First-principles data

step MoF* + H* ⟶ HF* + Mo* on the Mo(111) slab by RPBE//rev-vdW-DF2 (remark: this method puts whole depositions too far uphill) => reaction energy with each species adsorbed separately 1.75 eV